am-InGaZnO4, O atom (bonded to 2 In and 2 Zn; 2.55 Å from the defect) at an O vacancy (charge +2; the missing O was bonded to 3 In and 1 Zn; nearest metals In at 2.2 Å, Zn at 2.3 Å, In at 2.4 Å, In at 2.6 Å and Ga at 3.1 Å); LAK on r2SCAN geometries (remark: such values missed their lab check; a learned potential made the glass); ¹⁷O NMR quadrupolar coupling parameter C_Q 1.74 MHz